Simulation summary

- orthorhombic CrTe5 [Cmcm, #63]: hybrid DFT (HSE06) (remark: doubtful: it includes the strain energy of another functional's geometry) formation energy 0.0 eV/atom
- monoclinic Y2ScBiS6 [C2/m, #12]: B3LYP calculated band gap 1.8 eV
- monoclinic Sc2Au2Ag3 [C2/m, #12], on the lattice of Sc2Au2Zn3: DFT (LDA) density of states within about 0.2 eV of the Fermi level 0.703 states/eV per atom
- rhombohedral Cd7S2SeTe4 [R3m, #160]: DFT (r2SCAN) volume 25 Å³/atom
- SrCaZr2O6 [P4/mmm]: DFT (r2SCAN) (remark: doubtful) hole mass (harmonic mean over directions) 1.283 m_e
- orthorhombic K2LiP [Cmcm, #63]: DFT (r2SCAN) formation energy -0.5 eV/atom
- orthorhombic ZrCoSi [Pnma, #62], +2.4% biaxial strain in the (010) plane, other dimensions held: SevenNet-0 (machine-learned potential) energy relative to the unstrained cell 18.45 meV/atom, mean in-plane stress, positive in tension 7.835 GPa
- trigonal Mo3Co2NiSi3 [P3m1, #156], +2% uniaxial strain along [1-100]: hybrid DFT (HSE06) calculated band gap 0.0 eV
- tetragonal Ba2CuInO3S [P4/nmm, #129]: M06-SX calculated smallest direct gap 2.081 eV, median energy of the optical transitions 8.230 eV
- tetragonal K2IrBr5 [P4/mmm, #123]: DFT (r2SCAN) density 4.168 g/cm³, mean distance to the nearest neighbour 2.779 Å, lattice constant a 7.263 Å, lattice constant c 5.060 Å, mean distance from the K site to its 10 nearest neighbours 3.611 Å
- rhombohedral Ti3MoN4 [R-3m, #166], +1% biaxial strain in the (0001) plane: DFT (PBEsol) calculated band gap 0.0 eV
- orthorhombic Cs2Ca2H2Cl3F [Cmcm, #63]: DFT (PBEsol) volume 25 Å³/atom